First-principles data

At the r²SCAN level, a (0001)-oriented Cl6MgPb surface in P-31c, No. 163 shows a surface energy σ of 0.02 J/m2.

According to r2SCAN+rVV10, Au3WSbTe3 in R3m has a magnetic moment per atom of 0.00 μB per atom.